Simulation summary

| Crystal | Symmetry | Functional | Result |
|---|---|---|---|
| Hf3Bi2Te2 | C2/m | r²SCAN+rVV10 | interband ε2 (3 eV) 12; interband ε2 (5 eV) 11 |
| Ba2NiRh | R3m | r²SCAN+rVV10 | interband ε2 (0.5 eV) 15; interband ε2 (0.75 eV) 23; interband ε2 (1 eV) 26; interband ε2 (1.25 eV) 24; interband ε2 (1.5 eV) 18; interband ε2 (2 eV) 12 |
| Mg8Zn | I4/mmm | r2SCAN meta-GGA | interband ε2 (3 eV) 2.2; interband ε2 (5 eV) 0.45 |
| Ba2Sr3In4 | P-3m1 | r2SCAN meta-GGA | interband ε2 (0.5 eV) 53; interband ε2 (0.75 eV) 44; interband ε2 (1 eV) 30; interband ε2 (1.25 eV) 25; interband ε2 (1.5 eV) 19; interband ε2 (2 eV) 11 |
| K3AgTe4 | Immm | r²SCAN+rVV10 | interband ε2 (3 eV) 1.0; interband ε2 (5 eV) 5.4 |
| Nb3VMn4 | P4/mmm | r2SCAN meta-GGA | interband ε2 (0.5 eV) 55; interband ε2 (0.75 eV) 39; interband ε2 (1 eV) 35; interband ε2 (1.25 eV) 33; interband ε2 (1.5 eV) 35; interband ε2 (2 eV) 32 |
| Zr2Zn2Sn | Cmmm | r2SCAN meta-GGA | interband ε2 (0.5 eV) 24; interband ε2 (0.75 eV) 32; interband ε2 (1 eV) 39; interband ε2 (1.25 eV) 32; interband ε2 (1.5 eV) 28; interband ε2 (2 eV) 21 |
| Zr3Ga5 | Cmcm | r2SCAN meta-GGA | interband ε2 (0.5 eV) 43; interband ε2 (0.75 eV) 36; interband ε2 (1 eV) 32; interband ε2 (1.25 eV) 28; interband ε2 (1.5 eV) 24; interband ε2 (2 eV) 19 |
| W2IrPt | Pmm2 | r2SCAN meta-GGA | interband ε2 (3 eV) 28; interband ε2 (5 eV) 17 |
| Sc2Rh5InSi2 | P4/mbm | r2SCAN meta-GGA | interband ε2 (3 eV) 13; interband ε2 (5 eV) 7.6 |
| Mg14NiGa | Amm2 | r2SCAN meta-GGA | interband ε2 (3 eV) 4.4; interband ε2 (5 eV) 0.99 |
| TaNiRhZn | F-43m | r2SCAN meta-GGA | interband ε2 (3 eV) 19; interband ε2 (5 eV) 9.8 |